Calculated properties

Q: What does r²SCAN+rVV10 give for the band of the N-H stretch of NH bonded to two Si (one mode per cell) at the reacting site after the step N-H* + HfBr4 → N-HfBr3* + HBr on β-Si3N4(0001) covered with NH2 (6.0 nm⁻²) and NH (6.0 nm⁻²) (1.5 nm² cell) (remark: not checked against measurements; the product may have lower forms)?
A: The infrared intensity (per cell, field normal to the surface) is 1.4 km/mol.

Q: What does PBEsol on HSE06 geometries give for Tc on Sn's site in rutile SnO2 (P42/mnm) (charge 0, spin 3/2, about D2h symmetry)?
A: The net spin on all the O atoms is 0.67 electrons, the net spin on all the Sn atoms is 0.07 electrons and the net spin on all the Tc atoms is 2.26 electrons.

Q: What does r2SCAN give for the V_Si–H_i complex in α-quartz silica (No. 154) (net spin 1 μB at charge -2 and 0 μB at charge -3, in a metastable form at charge -2) (remark: one charge is never the lowest (negative U); an unsure charge correction; this method missed its lab check)?
A: The transition level above valence band (-2/-3) is 3.32 eV and the transition level below conduction band (-2/-3) is 3.29 eV.

Q: What does r²SCAN with HSE06 band edges give for C on O's site in MgZnO2 (Pmc21) (an ordered alloy, on the 2a site with 2 Mg + 2 Zn neighbours at a mean 1.98 Å) (remark: such peaks were too low in GaN)?
A: The emission peak if radiative (electron capture at charge +1) is 1.24 eV.

Task: estimate the TASK on r²SCAN geometries result for BP (F-43m) at a substitutional Ge doping level of 6.7×10²⁰ cm⁻³ (P-site dopant fraction x = 1.56%) (periodic array of neutral dopants, at the undoped r2SCAN lattice, no spin-orbit coupling) (remark: not checked against measurements).
Answer: Fermi level below the valence band edge (undoped host with as many holes in jellium) 0.260 eV

Task: estimate the RPBE result for S diffusion along the coincidence interface of Ir(111) with Ti-terminated TiN(111) (matched at 16:13 surface cells, rotated by 13.9°, TiN strained by 0.8% and 0.8%) (remark: the same calculation in r2SCAN missed its lab check; an idealized interface).
Answer: segregation energy from its most stable site in bulk Ir (negative if bound) -1.14 eV

Q: What does r2SCAN give for O-site C complexed with added H near the boundary between amorphous Al2O3 and the (001) face of bixbyite In2O3 (0.4 Å into the amorphous Al2O3 from interface 1) (remark: one site in one model; shallow levels aren't counted; the passivant doesn't stay bonded at the defect; a nearby site is lower; a lower state of another sort isn't counted; includes a wider rearrangement of the stack; its depth differs with its charge)?
A: The stable charge with the Fermi level at the VBM of bixbyite In2O3 is 7 e and the stable charge with the Fermi level at the CBM of bixbyite In2O3 is 5 e.

Q: What does r2SCAN give for K migration by the vacancy mechanism in Ta2AlC (P63/mmc) (on Al's site, paired with a vacancy of Al)?
A: The magnetic moment of K (in the lowest state) is 0 μB, the relaxation volume (in the lowest state) is 11.0 Å³, the shortest K-Ta distance (in the lowest state) is 2.53 Å and the shortest K-Al distance (in the lowest state) is 2.95 Å.

Task: estimate the r²SCAN+rVV10 result for a wurtzite-phase Al0.67Sc0.33N(0001) layer between two molybdenum (110) contacts held at the same potential (8 cation planes thick, ordered alloy with zigzag chains of the rarer cation, bcc Mo strained to fit the film, abrupt single-domain model, with Nb in place of the metal of the electrode's first plane at its top interface, polarized toward the top interface, planes counted from the interface that the polarization points away from) (remark: not checked against measurements).
Answer: mean cation Bader charge in cation plane 1 2.18 e, mean cation Bader charge in cation plane 2 2.23 e, mean cation Bader charge in cation plane 3 2.23 e, mean cation Bader charge in cation plane 4 2.22 e, mean cation Bader charge in cation plane 5 2.22 e and mean cation Bader charge in cation plane 6 2.22 e

Q: What does PBEsol give for Mg/Ti co-substituted wurtzite GaN with cation-site fractions of 16.7% Mg and 16.7% Ti ((0001) film at +2% biaxial strain, one quasi-random Ga32Mg8Ti8N48 cell) (remark: not checked against measurements)?
A: The electromechanical coupling kt² is 8.3 %.

Q: What does HSE06 give for the Ca_Al–Cu_i complex in sapphire (alumina) (charge -1, spin 1/2, about C3 symmetry, nucleus: Al with 3 O at 1.78 Å and 1 Cu at 2.14 Å, with the most spin) (remark: this charge is never the stable one)?
A: The quadrupole coupling eQVzz/h of ²⁷Al is -13.8 MHz, the field-gradient asymmetry η is 0.00, the net spin on the atom (in its Voronoi cell) is 0.297 electrons, the net s spin on the atom (in its PAW sphere) is 0.125 electrons, the net p spin on the atom (in its PAW sphere) is 0.092 electrons and the net d spin on the atom (in its PAW sphere) is 0.008 electrons.

Q: What does rev-vdW-DF2 on r²SCAN+rVV10 geometries give for the reaction Si-H + H2S → Si-SH + H2 of one molecule with one Si-H bond in a-SiC:H with 42 at.% H (modeled as Si40C44H60) (at one 1.49 Å bond picked for a low product, with the attacked Si bonded to 1 H and 3 C, and the leaving H to 1 Si) (remark: barely checked against measurements; the glass is a bond-switching model; probably about 0.2 eV too low, to judge by coupled cluster on molecules)?
A: The transition-state energy (relative to the free gas and the empty glass) is 1.90 eV and the activation barrier (from the molecule's lowest state beside the bond) is 1.20 eV.

Q: What does RPBE//rev-vdW-DF2 give for the SiH2(CH3)2 adsorbate on W(110) (remark: the same calculation in rev-vdW-DF2 missed its lab check)?
A: The adsorption energy (negative if bound) is -1.39 eV and the formation energy (against CH4(g), SiH4(g) and H2(g)) is -0.74 eV.

Q: What does ωB97X-D3(BJ) give for the product complex of the gas-phase ligand exchange Co(Me-amd)2 + SiH2Cl2 → Co(Me-amd)Cl + SiH2ClN(C(CH3)(NCH3))(CH3) (quartet; Me-amd: N,N'-dimethylacetamidinate)?
A: The Co-N distance (bond that the reaction breaks) is 2.04 Å, the Co-N Mayer bond order (bond that the reaction breaks) is 0.46, the Si-Cl distance (bond that the reaction breaks) is 2.82 Å, the Si-Cl Mayer bond order (bond that the reaction breaks) is 0.27, the Co-Cl distance (bond that the reaction forms) is 2.27 Å and the Co-Cl Mayer bond order (bond that the reaction forms) is 0.69.

Task: estimate the optB88-vdW//rev-vdW-DF2 result for the reaction Ru(acac)2(CO)2* → Ru(acac)2(CO)* + CO* on Ru(10-15) precovered with 1.2 acac per nm² (1.69 nm² cell, acac: acetylacetonate) (remark: the same calculation in rev-vdW-DF2 missed its lab check on clean surfaces' barriers; any barrier to entering the layer is left out).
Answer: energy of the transition state relative to the gas-phase reactant -2.59 eV

Q: What does RPBE//rev-vdW-DF2 give for the elementary step cyclo[CCHCH(O)CHCH]* → cyclo[CCCHCH(O)CH]* + H* on the Rh(100) surface (remark: not checked against measurements)?
A: The reaction energy (each species adsorbed separately) is 0.18 eV.

Q: What does r²SCAN+rVV10 give for tetragonal (P42/nmc) HfO2 with Gd on 12.5% of the cation sites and compensating vacancies on 3.12% of the O sites (clamped to the polar phase's (111) plane at 0% biaxial strain, in its own lowest orientation, one quasi-random Hf28Gd4O62 cell) (remark: not checked against measurements; the tetragonal cell is distorted, and is tetragonal only on average)?
A: The mean optical permittivity is 4.66.

Q: What does r²SCAN ΔSCF give for an O atom (of a hydroxyl; neighbours In at 2.09 Å (which has 6 O), In at 2.19 Å (5 O); H at 0.976 Å; 0.98 Å from the defect) at interstitial H (charge +1; as a hydroxyl; nearest metals Zn at 2.5 Å, In at 2.6 Å, In at 2.6 Å, In at 3.3 Å and Zn at 3.4 Å) in amorphous In-Ga-Zn-O (In:Ga:Zn = 4:1:1) (remark: a learned potential made the glass; without the cell's charged background, about 0.2 eV higher per unit of positive charge)?
A: The core-level O 1s binding-energy shift (relative to its element's mean in the defect-free film) is 0.81 eV.

Q: What does transition-state theory on r²SCAN+rVV10 give for the reaction Al-O + H2 → Al-H + H-O of one molecule with one Al-O bond in vitreous HfAl2O5 (at one 1.8 Å bond picked for a low transition state, with the attacked Al bonded to 4 O, and the leaving O to 3 Al at angles of 120° and 131° to the bond) (remark: not checked against measurements; a learned potential made the glass; other bonds change too; the search is unsure in glasses with a metal; rough, as the saddle's unstable mode wasn't resolved; includes a lasting rearrangement of the glass; no tunnelling or back reaction)?
A: The log10 of the rate per bond in s⁻¹ (in equilibrium with the gas at 1 bar, 400 °C) is 0.4 and the log10 of the rate per bond in s⁻¹ (in equilibrium with the gas at 1 bar, 900 °C) is 3.0.

Task: estimate the r²SCAN on r²SCAN+rVV10 geometries result for a surface O atom (bonded to 2 Hf, and to In of the adsorbate; level with the adsorbate-free surface's top heavy atom) beside intact adsorbed InMe3 on bare monoclinic HfO2(001) (coverage 0.95 per nm²) (remark: the surface is metastable, as it has a lower form).
Answer: Bader charge of O (ground state) -1.32 e and Bader charge of O (with the core hole, counting its charge) -0.80 e

Q: What does r2SCAN give for In at the Σ13 (510)[001] symmetric tilt grain boundary in bcc Mo (substituting for Mo 1.3 Å from the boundary plane, one solute atom per 0.76 nm²) (remark: this method missed its lab check)?
A: The segregation energy from a substitutional site in bulk Mo (negative if bound) is -0.29 eV.

Task: estimate the r²SCAN+rVV10 on rev-vdW-DF2 geometries result for an ordered monolayer of the sulfonic acid C8H18O3S (R-SO3H → RSO3* + ½ H2, R = octyl) on clean Ag(111) (4.63 molecules per nm², 1 per cell) (remark: this kind of calculation missed its lab check; such changes were mostly too negative).
Answer: change in work function on coating -1.00 eV

Q: What does HSE06 give for Li on Al's site next to S on N's site in wurtzite AlN (P63mc) (charge +1, spin 1, about Cs symmetry, nucleus: Al with 4 N at 1.88 to 1.90 Å, 4.62 Å from the atom with the most spin, mean of 2 alike)?
A: The quadrupole coupling eQVzz/h of ²⁷Al is -2.05 MHz, the field-gradient asymmetry η is 0.89, the net spin on the atom (in its Voronoi cell) is 0.003 electrons, the net p spin on the atom (in its PAW sphere) is 0.002 electrons and the net d spin on the atom (in its PAW sphere) is 0.001 electrons.

Task: estimate the r²SCAN molecular dynamics result for the recoil ejection of SiBr from the surface of bromine-modified silicon (100) (starting surface: clean, p(2×2) asymmetric dimers, amount added: 1.7 atoms/nm²) (kick along the outward normal to the group SiBr as a whole, which has 3 Si-Si bonds to the surface and whose Si lies 2.08 Å below the highest atom, 1.18 nm² cell at 0 K, one trajectory after a recoil of 16.93 eV).
Answer: force pulling the SiBr back (at 77.82 fs) 0.86 eV/Å, force pulling the SiBr back (at 91.34 fs) 0.35 eV/Å and force pulling the SiBr back (at 104.44 fs) 0.14 eV/Å

Q: What does ωB97X-D3(BJ) give for the gas-phase ligand exchange Ir(Me-amd)(CO)2 + AlH3 → IrH(CO)2 + AlH2(Me-amd) (Me-amd: N,N'-dimethylacetamidinate)?
A: The Ir-H distance (new bond in the first product) is 1.54 Å, the Ir-H Mayer bond order (new bond in the first product) is 0.97, the Hirshfeld charge on the Ir in the first product is -0.01 e, the Al-N distance (new bond in the second product) is 1.93 Å, the Al-N Mayer bond order (new bond in the second product) is 1.31 and the Hirshfeld charge on the Al in the second product is 0.39 e.

Q: What does RPBE at r²SCAN's lattice give for the Ag_Zn–N_O complex in zinc oxide (charge 0, C1 symmetry)?
A: The mean distance from N to 3 Zn neighbours (for the defect's N, 72-site cell, one k-point) is 1.942 Å.

Q: What does PBEsol on r²SCAN geometries give for a single interstitial Ca atom in a-La2Si2O7 (charge +2, Fermi level at mid-gap, mean over cells' lowest sites) (remark: not checked against measurements; a learned potential made the glass)?
A: The solution energy (against bulk Ca) is -4.20 eV and the solution energy (against a free Ca atom) is -6.31 eV.

Task: estimate the r2SCAN result for a near-interface O vacancy with added NH, for a-HfO2 on a-SiO2 (0.3 Å into the amorphous HfO2 from interface 1) (remark: one site in one model; the glass itself may hold the carrier; the same calculation in HSE06 missed its lab check).
Answer: transition level above valence band of amorphous HfO2 (+2/0) 0.24 eV

Task: estimate the B3LYP-D4/C-PCM result for the second intermediate in the aqueous cleavage of the Ge-N bond of GeF3-NHGe(OH)3 (a cluster model of the oxidised surface of a nitride of Ge) by H2O2 (keeping its O-O bond) (3 further explicit waters, etchant at 1 mol/L, associative path; at this point: adduct).
Answer: Ge-N distance (bond to the leaving group) 1.843 Å, Ge-O distance (new bond) 1.808 Å and angle between the new bond and the bond to the leaving group 121 degrees

Task: estimate the HSE06+D3(BJ) result for an O dangling bond (back-bonded to two Al atoms) with added H near the amorphous Al2O3/monolayer WSe2 interface (1.3 Å into the amorphous Al2O3 from interface 1) (remark: one site in one model; a lower structure may be missing; not checked against measurements).
Answer: binding energy (positive if bound) relative to a free H atom (Fermi level at the VBM of monolayer WSe2) 4.15 eV, binding energy (positive if bound) relative to a free H atom (Fermi level at mid-gap of monolayer WSe2) 3.27 eV and binding energy (positive if bound) relative to a free H atom (Fermi level at the CBM of monolayer WSe2) 2.40 eV

Q: What does rev-vdW-DF2 give for the reaction Ni(CH2CHCH2)(Cp)* → Ni(cyclo[CCHCHCHCH])(CH2CHCH2)* + H* on Ni-terminated δ-Ni2Si(100) (axes b < a < c) precovered with 5.7 CH3 per nm² (1.05 nm² cell) (remark: this method missed its lab check on clean surfaces' barriers; the layer rearranges into a higher form than its reference, and a lower one may exist; the barrier may be too low, as DFT didn't follow the whole path; any barrier to entering the layer is left out)?
A: The energy of the transition state relative to the gas-phase reactant is -0.07 eV.

Task: estimate the optB88-vdW//rev-vdW-DF2 result for CCHCHCHCHC* dissociation to CCHCHCHCC* + H* on N/Ir(111) with 3.9 N atoms/nm² (1.03 nm² cell) (remark: not checked against measurements; the layer rearranges into a higher form than its reference, and a lower one may exist).
Answer: reaction energy (each species adsorbed separately) 0.34 eV